Calculated properties

Compound & Space group & Method & Calculated band gap [eV] \\
\hline
Ca$_3$Li$_4$P$_4$ & Immm, orthorhombic & HSE06 & 0.56 \\